Computed values

Formula, Space group, Functional, Result
CaSi (calcium monosilicide), Cmcm, DFT (r2SCAN), mean Bader charge (Ca) 1.33 e; mean Bader charge (Si) -1.33 e
Tl2ReBr4Cl2, C2/m, r2SCAN+rVV10, formation energy -0.87 eV/atom